Q: What does HSE06+D3(BJ) give for trigonal ordered ZrSe1.5Te0.5 in P3m1?
A: The formation energy is -1.4 eV/atom.

Q: What does HSE give for tetragonal Mg3 O4 Sn1 in P-4m2?
A: The calculated band gap is 0.6 eV.